tetragonal germanium oxide, O vacancy, in the q = +2 charge state | DFT (r2SCAN) (remark: a lower structure may have been missed; this charge state may not be the stable one) | radial distance r from the vacancy site to each of the 2 nearest Ge atoms 2.11 Å | 3rd shortest vacancy–Ge distance 2.15 Å | minimum vacancy-to-oxygen distance d$_{min}$ 2.26 Å